DFT results

| crystal | space group | method | result |
|---|---|---|---|
| Mn5PdPt4 | Pmmm | r2SCAN | electrons per atom (filled shells, Mn 3d) 5.5; band centre from the Fermi level (filled shells, Mn 3d) -3.82 eV; electrons per atom (filled shells, Pd 4d) 9.4; band centre from the Fermi level (filled shells, Pd 4d) -3.75 eV; electrons per atom (filled shells, Pt 5d) 9.1; band centre from the Fermi level (filled shells, Pt 5d) -4.04 eV |
| Nb4AuIn | Cmmm | r2SCAN | electrons per atom (filled shells, Nb 4d) 4.2; band centre from the Fermi level (filled shells, Nb 4d) -1.94 eV; electrons per atom (filled shells, Au 5d) 9.5; band centre from the Fermi level (filled shells, Au 5d) -5.45 eV; electrons per atom (filled shells, In 5s) 1.1; band centre from the Fermi level (filled shells, In 5s) -6.45 eV |
| SrPtGaGe2 | I-4m2 | r2SCAN | electrons per atom (filled shells, Ge 4s) 1.4; band centre from the Fermi level (filled shells, Ge 4s) -9.18 eV; electrons per atom (filled shells, Ge 4p) 3.0; band centre from the Fermi level (filled shells, Ge 4p) -3.72 eV |
| TiNb2Au | P4/mmm | r2SCAN | electrons per atom (filled shells, Ti 3d) 2.8; band centre from the Fermi level (filled shells, Ti 3d) -1.53 eV; electrons per atom (filled shells, Nb 4d) 4.4; band centre from the Fermi level (filled shells, Nb 4d) -1.76 eV; electrons per atom (filled shells, Au 5d) 9.4; band centre from the Fermi level (filled shells, Au 5d) -5.42 eV |
| NaInNpCl6 | P-31c | r2SCAN+U | electrons per atom (filled shells, In 5s) 1.9; band centre from the valence band top (filled shells, In 5s) -1.74 eV; electrons per atom (filled shells, In 5p) 0.6; electrons per atom (filled shells, Np 6d) 2.1; electrons per atom (filled shells, Np 5f) 3.8; band centre from the valence band top (filled shells, Np 5f) -1.70 eV |
| CrSi | P4/nmm | r2SCAN | electrons per atom (filled shells, Cr 3d) 5.4; band centre from the Fermi level (filled shells, Cr 3d) -2.28 eV; electrons per atom (filled shells, Si 3p) 2.7; band centre from the Fermi level (filled shells, Si 3p) -4.90 eV |
| NaCa3RhO6 | R-3c | r2SCAN | electrons per atom (filled shells, Rh 4d) 6.7; band centre from the valence band top (filled shells, Rh 4d) -4.37 eV; electrons per atom (filled shells, O 2p) 5.1; band centre from the valence band top (filled shells, O 2p) -2.58 eV |
| Ce2Ir4GeSi3 | P-4m2 | r2SCAN | electrons per atom (filled shells, Ce 5d) 2.4; band centre from the Fermi level (filled shells, Ce 5d) -3.00 eV; electrons per atom (filled shells, Ce 4f) 1.1; band centre from the Fermi level (filled shells, Ce 4f) -0.62 eV; electrons per atom (filled shells, Ir 5d) 8.0; band centre from the Fermi level (filled shells, Ir 5d) -3.40 eV |
| Pd3Cu4Au | P4/mmm | r2SCAN | electrons per atom (filled shells, Pd 4d) 9.5; band centre from the Fermi level (filled shells, Pd 4d) -2.56 eV; electrons per atom (filled shells, Cu 3d) 9.8; band centre from the Fermi level (filled shells, Cu 3d) -2.15 eV; electrons per atom (filled shells, Au 5d) 9.8; band centre from the Fermi level (filled shells, Au 5d) -4.74 eV |
| UCu4Au | F-43m | r2SCAN | electrons per atom (filled shells, Au 5d) 9.5; band centre from the Fermi level (filled shells, Au 5d) -4.96 eV |
| KCuMnTe3 | P21/m | r2SCAN+rVV10 | electrons per atom (filled shells, K 3p) 6.0; band centre from the Fermi level (filled shells, K 3p) -14.53 eV; electrons per atom (filled shells, Cu 3d) 9.8; band centre from the Fermi level (filled shells, Cu 3d) -2.61 eV; electrons per atom (filled shells, Mn 3d) 5.5; band centre from the Fermi level (filled shells, Mn 3d) -3.53 eV |
| Pd6Ag5Bi | Immm | r2SCAN | electrons per atom (filled shells, Pd 4d) 9.5; band centre from the Fermi level (filled shells, Pd 4d) -2.33 eV; electrons per atom (filled shells, Ag 4d) 9.8; band centre from the Fermi level (filled shells, Ag 4d) -4.33 eV; electrons per atom (filled shells, Bi 6s) 1.7; band centre from the Fermi level (filled shells, Bi 6s) -11.56 eV |